Calculated properties

Q: What does PBEsol with a finer k-mesh on r2SCAN+rVV10 geometries give for a short-circuited Mo(110)/wurtzite Al₀.₆₇Sc₀.₃₃N(0001)/Mo(110) capacitor (8 cation planes thick, ordered alloy with zigzag chains of the rarer cation, bcc Mo strained to fit the film, abrupt single-domain model, with 2/3 N added for each outermost cation at its top interface, polarized away from the top interface) (remark: the same calculation in HSE06 missed its lab check; an electrode reconstructed)?
A: The electron barrier (interface that the polarization points away from) is 1.47 eV, the electron barrier (interface that the polarization points toward) is 1.09 eV, the hole barrier (interface that the polarization points away from) is 1.27 eV and the hole barrier (interface that the polarization points toward) is 1.64 eV.

Q: What does RPBE on r2SCAN+rVV10 geometries give for a shorted TiN/KNbO₃/TiN ferroelectric capacitor (tetragonal P4mm film, all layers (001)-oriented) (17 cation planes thick, ending in KO, rock-salt TiN strained to fit the film, abrupt single-domain model, polarity named as it started) (remark: the same calculation in HSE06 missed its lab check; the electrode is strained by up to 6.0%; the film lost most of its polarization as it relaxed; carriers spilled into the film in r2SCAN+rVV10, so barriers and fields reflect a pinned band edge, not the interface; rough, as the potential in the film isn't linear)?
A: The electron barrier (interface that the polarization points away from) is -0.50 eV, the electron barrier (interface that the polarization points toward) is -0.49 eV, the hole barrier (interface that the polarization points away from) is 2.11 eV and the hole barrier (interface that the polarization points toward) is 2.09 eV.

Task: estimate the PBEsol with a finer k-mesh on r2SCAN+rVV10 geometries result for a zero-bias MIM junction of FE Hf₀.₅Zr₀.₅O₂(001) (Pca2_1) with Mo(110) on both sides (6 cation layers thick, ordered alloy, bcc Mo strained to match the film, abrupt interfaces, single domain, polarization referenced to cubic fluorite) (remark: the same calculation in HSE06 missed its lab check; the film is so thin that its interfaces distort its middle).
Answer: electron barrier (interface that the polarization points away from) 1.33 eV, electron barrier (interface that the polarization points toward) 1.19 eV, hole barrier (interface that the polarization points away from) 2.73 eV and hole barrier (interface that the polarization points toward) 2.87 eV

Q: What does LDA on r2SCAN+rVV10 geometries give for a shorted capacitor of wurtzite Al0.67Sc0.33N (0001) between Pt(001) electrodes (8 cation planes thick, ordered alloy with zigzag chains of the rarer cation, fcc Pt strained to fit the film, abrupt single-domain model) (remark: the same calculation in HSE06 missed its lab check; the electrode is strained by up to 5.8%)?
A: The electron barrier (interface that the polarization points away from) is 1.48 eV, the electron barrier (interface that the polarization points toward) is 1.66 eV, the hole barrier (interface that the polarization points away from) is 1.17 eV and the hole barrier (interface that the polarization points toward) is 1.00 eV.

Task: estimate the PBEsol on r2SCAN+rVV10 geometries result for a short-circuited Pt(001)/PbTiO₃(001)/Pt(001) capacitor with a tetragonal P4mm film (tFE = 17 cation layers, PbO-terminated, film strain εxx = εyy = -3%, FCC Pt strained to the FE lattice, sharp interfaces, single domain) (remark: the same calculation in HSE06 missed its lab check; a band edge may be pinned at the Fermi level).
Answer: electron barrier (interface that the polarization points away from) 1.46 eV, electron barrier (interface that the polarization points toward) 0.74 eV, hole barrier (interface that the polarization points away from) 0.27 eV and hole barrier (interface that the polarization points toward) 0.99 eV

Q: What does PBEsol with a finer k-mesh on r2SCAN+rVV10 geometries give for a shorted capacitor of wurtzite Al0.67Sc0.33N (0001) on Pt(111) and under Al(111) (8 cation planes thick, ordered alloy with zigzag chains of the rarer cation, fcc Pt and fcc Al strained to fit the film, abrupt single-domain model, polarized toward the top interface) (remark: the same calculation in HSE06 missed its lab check)?
A: The electron barrier (interface that the polarization points away from) is 1.42 eV, the electron barrier (interface that the polarization points toward) is 0.75 eV, the hole barrier (interface that the polarization points away from) is 1.20 eV and the hole barrier (interface that the polarization points toward) is 1.87 eV.

Task: estimate the r2SCAN+rVV10 result for a short-circuited NiAl(001)/AlN(0001)/NiAl(001) capacitor with a wurtzite film and Ni-terminated electrodes (idealized single-domain stack with sharp interfaces, film of 8 cation planes, its in-plane lattice imposed on NiAl (CsCl prototype)) (remark: the same calculation in HSE06 missed its lab check; the electrode is strained by up to 6.0%).
Answer: electron barrier (interface that the polarization points away from) 3.40 eV, electron barrier (interface that the polarization points toward) 2.81 eV, hole barrier (interface that the polarization points away from) 1.51 eV and hole barrier (interface that the polarization points toward) 2.11 eV

Q: What does PBEsol on r2SCAN+rVV10 geometries give for a shorted capacitor of tetragonal (P4mm) PbTiO3 (001) between Ag(001) electrodes (17 cation planes thick, ending in PbO, fcc Ag strained to fit the film, abrupt single-domain model) (remark: the same calculation in HSE06 missed its lab check; the electrode is strained by up to 5.0%; sensitive to the k-mesh; a band edge is near the Fermi level in r2SCAN+rVV10, so carriers may spill into the film)?
A: The electron barrier (interface that the polarization points away from) is 1.35 eV, the electron barrier (interface that the polarization points toward) is 0.03 eV, the hole barrier (interface that the polarization points away from) is 0.27 eV and the hole barrier (interface that the polarization points toward) is 1.59 eV.

Q: What does spin-polarized r2SCAN+rVV10 on geometries relaxed without spin give for tetragonal (P4mm) PbTiO₃(001) sandwiched between SrO-terminated SrIrO₃(001) electrodes under short-circuit conditions (film: 17 cation layers, termination: TiO₂, electrodes: SrIrO₃ (cubic perovskite) strained to the film, model: abrupt single-domain) (remark: the same calculation in HSE06 missed its lab check; carriers spilled into the film in r2SCAN+rVV10, so barriers and fields reflect a pinned band edge, not the interface)?
A: The electron barrier (interface that the polarization points away from) is 1.44 eV, the electron barrier (interface that the polarization points toward) is -0.10 eV, the hole barrier (interface that the polarization points away from) is 0.51 eV and the hole barrier (interface that the polarization points toward) is 2.05 eV.

Task: estimate the PBEsol on r2SCAN+rVV10 geometries result for a short-circuited Pd(001)/BaTiO₃(001)/Pd(001) capacitor with a tetragonal P4mm film (17 cation planes thick, ending in TiO2, fcc Pd strained to fit the film, abrupt single-domain model) (remark: the same calculation in HSE06 missed its lab check; carriers spilled into the film in r2SCAN+rVV10, so barriers and fields reflect a pinned band edge, not the interface).
Answer: electron barrier (interface that the polarization points away from) 0.29 eV, electron barrier (interface that the polarization points toward) -0.25 eV, hole barrier (interface that the polarization points away from) 1.51 eV and hole barrier (interface that the polarization points toward) 2.06 eV

Task: estimate the RPBE on r2SCAN+rVV10 geometries result for a shorted capacitor of tetragonal (P4mm) PbTiO3 (001) between Ir-ended IrAl(001) electrodes (16 cation planes thick, ending in TiO2 below and PbO above, CsCl-type IrAl strained to fit the film, abrupt single-domain model, polarized toward the top interface) (remark: the same calculation in HSE06 missed its lab check; the electrode is strained by up to 8.3%).
Answer: electron barrier (interface that the polarization points away from) 0.65 eV, electron barrier (interface that the polarization points toward) 0.61 eV, hole barrier (interface that the polarization points away from) 1.13 eV and hole barrier (interface that the polarization points toward) 1.17 eV

Q: What does LDA on r2SCAN+rVV10 geometries give for a short-circuited capacitor of tetragonal P4mm BaTiO₃(001) with Co-terminated CoAl(001) electrodes (16 cation planes thick, ending in TiO2 below and BaO above, CsCl-type CoAl strained to fit the film, abrupt single-domain model, polarized away from the top interface) (remark: the same calculation in HSE06 missed its lab check; sensitive to spin; carriers spilled into the film in r2SCAN+rVV10, so barriers and fields reflect a pinned band edge, not the interface)?
A: The electron barrier (interface that the polarization points away from) is 0.34 eV, the electron barrier (interface that the polarization points toward) is -0.17 eV, the hole barrier (interface that the polarization points away from) is 1.42 eV and the hole barrier (interface that the polarization points toward) is 1.94 eV.

Q: What does r2SCAN+rVV10 give for a shorted capacitor of tetragonal (P4mm) BaTiO3 (001) between TiC(001) electrodes (17 cation planes thick, ending in BaO, rock-salt TiC strained to fit the film, abrupt single-domain model) (remark: the same calculation in HSE06 missed its lab check; the electrode is strained by up to 8.2%; carriers spilled into the film in r2SCAN+rVV10, so barriers and fields reflect a pinned band edge, not the interface)?
A: The electron barrier (interface that the polarization points away from) is -0.21 eV, the electron barrier (interface that the polarization points toward) is 0.10 eV, the hole barrier (interface that the polarization points away from) is 2.44 eV and the hole barrier (interface that the polarization points toward) is 2.14 eV.

Task: estimate the spin-polarized r2SCAN+rVV10 on geometries relaxed without spin result for a short-circuited metal-ferroelectric-metal stack of orthorhombic Pca2_1 HfO₂(001) with LaO-terminated LaNiO₃(001) on both sides (8 cation planes thick, cubic perovskite LaNiO3 strained to fit the film, abrupt single-domain model, polarization counted from cubic fluorite) (remark: the same calculation in HSE06 missed its lab check; the electrode is strained by up to 6.6%; an electrode reconstructed).
Answer: electron barrier (interface that the polarization points away from) 3.33 eV, electron barrier (interface that the polarization points toward) 3.03 eV, hole barrier (interface that the polarization points away from) 1.59 eV and hole barrier (interface that the polarization points toward) 1.89 eV

Task: estimate the r2SCAN+rVV10 result for a shorted capacitor of polar (Pca21) ZrO2 (001) between RhAl(110) electrodes (8 cation planes thick, CsCl-type RhAl strained to fit the film, abrupt single-domain model, polarization counted from cubic fluorite) (remark: the same calculation in HSE06 missed its lab check).
Answer: electron barrier (interface that the polarization points away from) 1.64 eV, electron barrier (interface that the polarization points toward) 1.88 eV, hole barrier (interface that the polarization points away from) 2.77 eV and hole barrier (interface that the polarization points toward) 2.53 eV

Q: What does HSE06 band edges on the r2SCAN+rVV10 line-up give for a shorted capacitor of wurtzite AlN (0001) between VN(001) electrodes (8 cation planes thick, rock-salt VN strained to fit the film, abrupt single-domain model) (remark: this method missed its lab check; the electrode is strained by up to 7.3%; an electrode reconstructed; sensitive to spin)?
A: The electron barrier (interface that the polarization points away from) is 2.09 eV, the electron barrier (interface that the polarization points toward) is 2.21 eV, the hole barrier (interface that the polarization points away from) is 3.58 eV and the hole barrier (interface that the polarization points toward) is 3.47 eV.

Q: What does r2SCAN+rVV10 give for a shorted capacitor of tetragonal (P4mm) KNbO3 (001) between Ir-ended IrAl(001) electrodes (17 cation planes thick, ending in NbO2, CsCl-type IrAl strained to fit the film, abrupt single-domain model) (remark: the same calculation in HSE06 missed its lab check; the electrode is strained by up to 6.1%; sensitive to the k-mesh; carriers spilled into the film in r2SCAN+rVV10, so barriers and fields reflect a pinned band edge, not the interface)?
A: The electron barrier (interface that the polarization points away from) is 0.12 eV, the electron barrier (interface that the polarization points toward) is -0.53 eV, the hole barrier (interface that the polarization points away from) is 1.86 eV and the hole barrier (interface that the polarization points toward) is 2.51 eV.

Q: What does PBEsol with a finer k-mesh on r2SCAN+rVV10 geometries give for a shorted capacitor of polar (Pca21) HfO2 (111) between N-ended WN(0001) electrodes (6 cation planes thick, NiAs-type WN strained to fit the film, abrupt single-domain model, polarization counted from cubic fluorite) (remark: the same calculation in HSE06 missed its lab check; the electrode is strained by up to 5.0%; an electrode reconstructed)?
A: The electron barrier (interface that the polarization points away from) is 1.76 eV, the electron barrier (interface that the polarization points toward) is 2.58 eV, the hole barrier (interface that the polarization points away from) is 2.60 eV and the hole barrier (interface that the polarization points toward) is 1.78 eV.

Task: estimate the PBEsol on r2SCAN+rVV10 geometries result for a shorted capacitor of polar (Pca21) ZrO2 (001) between Nb(110) electrodes (8 cation planes thick, bcc Nb strained to fit the film, abrupt single-domain model, polarization counted from cubic fluorite) (remark: the same calculation in HSE06 missed its lab check).
Answer: electron barrier (interface that the polarization points away from) 0.81 eV, electron barrier (interface that the polarization points toward) 0.57 eV, hole barrier (interface that the polarization points away from) 3.06 eV and hole barrier (interface that the polarization points toward) 3.30 eV

Task: estimate the r2SCAN+rVV10 result for a zero-bias MIM junction of FE Hf₀.₅Zr₀.₅O₂(001) (Pca2_1) with W(110) on both sides (8 cation planes thick, ordered alloy, bcc W strained to fit the film, abrupt single-domain model, polarization counted from cubic fluorite, with Ta in place of all the outermost cations and 1/2 O added for each outermost cation at its top interface, polarized toward the top interface) (remark: the same calculation in HSE06 missed its lab check).
Answer: electron barrier (interface that the polarization points away from) 1.55 eV, electron barrier (interface that the polarization points toward) 1.21 eV, hole barrier (interface that the polarization points away from) 3.06 eV and hole barrier (interface that the polarization points toward) 3.40 eV

Q: What does spin-polarized r2SCAN+rVV10 on geometries relaxed without spin give for a shorted capacitor of polar (Pca21) Hf0.5Zr0.5O2 (001) between N-ended VN(111) electrodes (8 cation planes thick, ordered alloy, rock-salt VN strained to fit the film, abrupt single-domain model, polarization counted from cubic fluorite) (remark: the same calculation in HSE06 missed its lab check; an electrode reconstructed; sensitive to spin)?
A: The electron barrier (interface that the polarization points away from) is 2.08 eV, the electron barrier (interface that the polarization points toward) is 3.05 eV, the hole barrier (interface that the polarization points away from) is 2.59 eV and the hole barrier (interface that the polarization points toward) is 1.62 eV.

Q: What does TASK on r2SCAN+rVV10 geometries give for a short-circuited capacitor of tetragonal P4mm PbTiO₃(001) with Ru-terminated RuAl(001) electrodes (monodomain ferroelectric of 17 cation planes with TiO₂ terminations, CsCl-type RuAl epitaxially strained to it, atomically sharp interfaces) (remark: the same calculation in HSE06 missed its lab check; the electrode is strained by up to 8.0%; carriers spilled into the film in r2SCAN+rVV10, so barriers and fields reflect a pinned band edge, not the interface)?
A: The electron barrier (interface that the polarization points away from) is 0.83 eV, the electron barrier (interface that the polarization points toward) is -0.31 eV, the hole barrier (interface that the polarization points away from) is 1.68 eV and the hole barrier (interface that the polarization points toward) is 2.83 eV.

Q: What does PBEsol with a finer k-mesh on r2SCAN+rVV10 geometries give for a zero-bias MIM junction of FE Hf₀.₅Zr₀.₅O₂(001) (Pca2_1) with Pt(111) on both sides (8 cation layers thick, ordered alloy, fcc Pt strained to match the film, abrupt interfaces, single domain, polarization relative to cubic fluorite) (remark: the same calculation in HSE06 missed its lab check; the electrode is strained by up to 5.7%; an electrode reconstructed)?
A: The electron barrier (interface that the polarization points away from) is 2.46 eV, the electron barrier (interface that the polarization points toward) is 2.58 eV, the hole barrier (interface that the polarization points away from) is 1.57 eV and the hole barrier (interface that the polarization points toward) is 1.45 eV.

Task: estimate the RPBE on r2SCAN+rVV10 geometries result for FE HfO₂(001) (Pca2_1) between Si-terminated MoSi₂(001) plates with no voltage across them (8 cation planes thick, tetragonal MoSi2 strained to fit the film, abrupt single-domain model, polarization counted from cubic fluorite) (remark: the same calculation in HSE06 missed its lab check).
Answer: electron barrier (interface that the polarization points away from) 1.78 eV, electron barrier (interface that the polarization points toward) 2.43 eV, hole barrier (interface that the polarization points away from) 2.85 eV and hole barrier (interface that the polarization points toward) 2.20 eV

Task: estimate the RPBE on r2SCAN+rVV10 geometries result for a short-circuited V(001)/BaTiO₃(001)/V(001) capacitor with a tetragonal P4mm film (16 cation planes thick, ending in TiO2 below and BaO above, bcc V strained to fit the film, abrupt single-domain model, polarized away from the top interface, reached by spontaneous reversal from the opposite polarity) (remark: the same calculation in HSE06 missed its lab check; the electrode is strained by up to 5.9%; carriers spilled into the film in r2SCAN+rVV10, so barriers and fields reflect a pinned band edge, not the interface).
Answer: electron barrier (interface that the polarization points away from) -0.44 eV, electron barrier (interface that the polarization points toward) -0.04 eV, hole barrier (interface that the polarization points away from) 2.35 eV and hole barrier (interface that the polarization points toward) 1.95 eV

Task: estimate the HSE06 band edges on the r2SCAN+rVV10 line-up result for polar o-phase (Pca21) Hf₀.₅Zr₀.₅O₂(001) with RhAl(110) top and bottom contacts shorted together (8-cation-layer film, cation-ordered, RhAl electrodes (CsCl structure) strained to the film's lattice, monodomain, sharp interfaces, polarization referenced to the cubic fluorite phase) (remark: this method missed its lab check).
Answer: electron barrier (interface that the polarization points away from) 2.04 eV, electron barrier (interface that the polarization points toward) 2.46 eV, hole barrier (interface that the polarization points away from) 3.74 eV and hole barrier (interface that the polarization points toward) 3.32 eV

Task: estimate the TASK on r2SCAN+rVV10 geometries result for a shorted capacitor of tetragonal (P4mm) PbTiO3 (001) between SrO-ended SrRuO3(001) electrodes (17 cation planes thick, ending in TiO2, cubic perovskite SrRuO3 strained to fit the film, abrupt single-domain model, with Hf in place of all the outermost cations at its top interface, polarized away from the top interface) (remark: the same calculation in HSE06 missed its lab check; sensitive to spin; carriers spilled into the film in r2SCAN+rVV10, so barriers and fields reflect a pinned band edge, not the interface).
Answer: electron barrier (interface that the polarization points away from) 1.25 eV, electron barrier (interface that the polarization points toward) -0.39 eV, hole barrier (interface that the polarization points away from) 1.23 eV and hole barrier (interface that the polarization points toward) 2.87 eV

Task: estimate the RPBE on r2SCAN+rVV10 geometries result for a shorted capacitor of tetragonal (P4mm) BaTiO3 (001) between RuO2-ended SrRuO3(001) electrodes (13 cation planes thick, ending in BaO, cubic perovskite SrRuO3 strained to fit the film, abrupt single-domain model) (remark: the same calculation in HSE06 missed its lab check; sensitive to spin; a band edge may be pinned at the Fermi level).
Answer: electron barrier (interface that the polarization points away from) 0.77 eV, electron barrier (interface that the polarization points toward) 0.25 eV, hole barrier (interface that the polarization points away from) 1.11 eV and hole barrier (interface that the polarization points toward) 1.63 eV

Q: What does RPBE on r2SCAN+rVV10 geometries give for a zero-bias MIM junction of FE Hf₀.₅Zr₀.₅O₂(111) (Pca2_1) with Ru(0001) on both sides (6 cation layers, ordered alloy, hcp Ru strained to match the film, abrupt interfaces, single domain, P referenced to cubic fluorite, 1/4 extra O per outermost cation at the top interface, P pointing away from that interface) (remark: the same calculation in HSE06 missed its lab check)?
A: The electron barrier (interface that the polarization points away from) is 1.70 eV, the electron barrier (interface that the polarization points toward) is 1.83 eV, the hole barrier (interface that the polarization points away from) is 2.42 eV and the hole barrier (interface that the polarization points toward) is 2.29 eV.

Q: What does r2SCAN+rVV10 give for a short-circuited TiC(111)/Al₀.₆₇Sc₀.₃₃N(0001)/TiC(111) capacitor with a wurtzite film and C-terminated electrodes (8 cation layers thick, ordered alloy with zigzag minority-cation chains, rock-salt TiC strained to match the film, single domain) (remark: the same calculation in HSE06 missed its lab check; the electrode is strained by up to 7.1%; an electrode reconstructed; an interface reacted; a band edge is near the Fermi level in r2SCAN+rVV10, so carriers may spill into the film)?
A: The electron barrier (interface that the polarization points away from) is 2.88 eV, the electron barrier (interface that the polarization points toward) is 1.37 eV, the hole barrier (interface that the polarization points away from) is 0.01 eV and the hole barrier (interface that the polarization points toward) is 1.53 eV.

Task: estimate the HSE06 band edges on the r2SCAN+rVV10 line-up result for a short-circuited Cu(111)/wurtzite Al₀.₆₇Sc₀.₃₃N(0001)/Cu(111) capacitor (8 cation layers thick, ordered alloy with minority cations in zigzag chains, fcc Cu strained to match the film, abrupt interfaces, single domain) (remark: this method missed its lab check).
Answer: electron barrier (interface that the polarization points away from) 2.01 eV, electron barrier (interface that the polarization points toward) 1.73 eV, hole barrier (interface that the polarization points away from) 2.14 eV and hole barrier (interface that the polarization points toward) 2.43 eV

Q: What does r2SCAN+rVV10 give for a zero-bias MIM junction of FE ZrO₂(001) (Pca2_1) with Ti(0001) on both sides (film thickness: 8 cation planes, electrodes: hcp Ti strained to the film, interfaces: abrupt, single domain, P reference: cubic fluorite) (remark: the same calculation in HSE06 missed its lab check; the film became distorted at an interface)?
A: The electron barrier (interface that the polarization points away from) is 0.67 eV, the electron barrier (interface that the polarization points toward) is 0.59 eV, the hole barrier (interface that the polarization points away from) is 3.72 eV and the hole barrier (interface that the polarization points toward) is 3.81 eV.